Within LDA, Sn₂Cu₅Te₇ (space group C2, #5) (uniaxially strained by -2% along [001]) is found to have an average DOS within approximately ±0.4 eV of the Fermi level of 0.272 states/eV per atom.
Within r²SCAN, MnS (space group Fm3̄m, #225) (remark: not the ground state) is found to have a second-order elastic constant C44 of 43.73 GPa, a largest local magnetic moment (spin contribution) of 4.504 μ_B, an isotropic Poisson ratio (VRH) of 0.261, a longitudinal sound velocity vl (polycrystalline) of 5.700 km s⁻¹, a transverse acoustic velocity vT in polycrystalline form of 3.240 km s⁻¹ and a θD from the mean sound velocity of 410.5 K. In experiments on MnS (Fm-3m), the C44 is 52 GPa (NaCl structure), the ordered moment is 5 μB (α, for Mn, low temperature, neutron diffraction) and the Debye temperature is 299 K (NaCl type, 298 K, diffraction, X-ray Debye-Waller factors).
Within LDA, TiSi₂O₆ (space group C2, #5) (uniaxially strained by -0.8% along [010]) is found to have a calculated lowest direct bandgap of 4.301 eV.
Within MACE-MPA-0 (machine-learned potential), CuTlC2O6 (space group R-3) (remark: without LO-TO splitting) is found to have a highest-frequency Γ mode without LO–TO splitting of 1296 1/cm.
W₄S₃Se₅ (space group P3m1, #156) (P3m1 ordering, 10% unlike pairs) was studied in PET-OMAD-S+D3(BJ) (machine-learned potential), where its energy measured from that of the P3m1 ordering with an unlike-pair fraction of 30% equals 5.040 meV/atom.
Within LDA, Ge2BiSbTe5 (space group P1) (P1 order with 56% unlike pairs) (remark: doubtful: it includes the strain energy of another functional's geometry) is found to have a formation energy from the elements of -0.05 eV atom⁻¹.
InAl3As4 (space group Cm) (-2% uniaxial strain along [001]) was studied in PBEsol, where its maximum first-shell In–neighbour separation r_max equals 2.623 angstrom and its avg. transverse strain εT equals 0.544 %.
Within PW91, W₅Co (space group Cmmm, #65) (at 7.5 gigapascals) is found to have an average DOS within approximately ±0.2 eV of the Fermi level of 0.887 states/eV per atom, a spin polarisation near the Fermi level of -17.95 % and a largest local magnetic moment (spin contribution) of 1.240 μ_B.